HfSiO4 (I41/amd), interstitial Cu by hybrid DFT (HSE06) (remark: this charge state isn't settled) => distance from the Cu atom to its nearest neighbour, O (charge -3) 1.96 Å, distance from the Cu atom to its nearest neighbour, O (charge -4) 1.93 Å, distance from the Cu atom to its nearest neighbour, O (charge -5) 1.92 Å
ceria (CeO2) (Fm-3m), Cu on Ce's site by DFT (r2SCAN) (remark: this charge state isn't settled) => distance from the Cu atom to its nearest neighbour, O (charge +5) 1.84 Å, displacement of the Cu atom from the lattice site (charge +5) 1.14 Å, distance from the Cu atom to its nearest neighbour, O (charge +2) 1.83 Å, displacement of the Cu atom from the lattice site (charge +2) 1.12 Å, distance from the Cu atom to its nearest neighbour, O (charge -1) 1.84 Å, displacement of the Cu atom from the lattice site (charge -1) 1.12 Å